First-principles data

Q: What does HISS give for neutral V_Al (8-fold site) in tetragonal Ru2CoAl3 (P4/mmm) (simulation box of 24 atoms)?
A: The DOS near EF (about ±0.4 eV) is 0.443 states/eV per atom.

Q: What does DFT (LDA) give for neutral H_i in cubic NbSi (P2_13) (simulation box of 32 atoms)?
A: The DOS near EF (about ±0.4 eV) is 0.474 states/eV per atom.

Q: What does DFT (r2SCAN) give for spinel MnFe2O4 (Fd-3m)?
A: The DOS near EF (about ±0.4 eV) is 0.394 states/eV per atom, the spin polarization near the Fermi level is 39.49 % and the maximum local spin moment is 4.238 Bohr magnetons.
As measured, MnFe2O4 (Fd-3m) has an ordered moment of 4.6 μB (spinel, for Mn, 4.2 K, tetrahedral A-site average, about 81% Mn, rest Fe, neutron diffraction).

Task: estimate the DFT (PBEsol) result for a neutral Ti-on-Mo antisite (next to 8 Mo) in Ti2VMo5 (I4/mmm) (32-atom cell).
Answer: DOS near EF (about ±0.4 eV) 1.097 states/eV per atom

Q: What does r2SCAN+SOC give for a neutral W vacancy in Nb4W2RuCu (R-3m) (32-atom cell)?
A: The DOS near EF (about ±0.4 eV) is 0.593 states/eV per atom.

Q: What does HISS give for Cu substituting for W in WRh3 (P63/mmc) (1 in 6)?
A: The DOS near EF (about ±0.4 eV) is 0.519 states/eV per atom.

Q: What does hybrid DFT (HSE06) give for In_Bi in monoclinic La4Bi2AsN2 (C2/m) (substituted fraction x = 1/6)?
A: The DOS near EF (about ±0.4 eV) is 0.166 states/eV per atom.

Task: estimate the DFT (PBEsol) result for Ag_Pt (next to 3 Al, 3 Cu and 6 Pt) in rhombohedral Pt3Cu2Al2 (R3m) (doped with 16.7% silver).
Answer: DOS near EF (about ±0.4 eV) 0.439 states/eV per atom